Q: What does DFT-r2SCAN give for the Pd_{Fe}× defect in TiFePd4 [Cmmm] (36-atom cell) (remark: doubtful)?
A: The average outward displacement of the defect's nearest neighbors is 0.016 Å and the maximum host-atom displacement Δr_max is 0.046 Å.

Task: estimate the DFT-r2SCAN result for HgAlGaSe2Te2 [C2].
Answer: mixing enthalpy with respect to C2 HgGa2Se2Te2 and C2 HgAl2Se2Te2 1.910 meV atom⁻¹

Q: What does PET-OMat-S (machine-learned potential) give for VRh2Ga (110) [P4/mmm] (5.9 Å film)?
A: The γ_surf is 1.92 J m-2.

Task: estimate the DFT-r2SCAN result for Sc2MnFeCGe2 (010) [Cm] (7.3 Å film).
Answer: density of states within about 0.2 eV of the Fermi energy 0.508 states/eV per atom, spin polarization near the Fermi level 16.04 % and largest local spin magnetic moment μ_spin 3.013 μ_B

Task: estimate the r2SCAN+D3(BJ) result for the Zn_{Rh}× defect in MgRh4Zn2Ge [P4/mmm] (32-atom cell).
Answer: density of states within about 0.4 eV of the Fermi energy 0.219 states/eV per atom

Task: estimate the DFT-r2SCAN result for a (110) film of Y3Pt2Ni (about 12 Å thick ({110} on the underlying cubic axes), with Co for the outermost Pt).
Answer: calculated energy gap 0.00 eV

Q: What does r2SCAN+rVV10 give for TaNbAsP [Pc]?
A: The calculated E_gap (HOMO-LUMO) is 0.000 eV.

Q: What does HSE06+D3(BJ) give for Bi2I5Br [P1]?
A: The bulk modulus B is 15 GPa.

Q: What does r2SCAN+D3(BJ) give for W2V2S5Se3 [P3m1]?
A: The density of states within about 0.4 eV of the Fermi energy is 0.168 states/eV per atom, the spin polarization near the Fermi level is -43.15 % and the largest local spin magnetic moment μ_spin is 0.974 μ_B.

Task: estimate the DFT-PBEsol result for the Cl_{Zn} defect in ZnN6 [C2] (25% Cl) (remark: doubtful: the cell isn't fully relaxed).
Answer: calculated widest gap in the density of states around EF 2.254 eV and calculated E_gap (HOMO-LUMO) 0.000 eV

Task: estimate the rVV10 result for a 2D sheet of β-tellurium monoiodide (1 layer).
Answer: directional harmonic mean hole mass ⟨1/mh*⟩⁻¹ 0.525 mₑ

Task: estimate the HSEsol result for RhAg8 [I4/mmm].
Answer: density of states within about 0.4 eV of the Fermi energy 0.329 states/eV per atom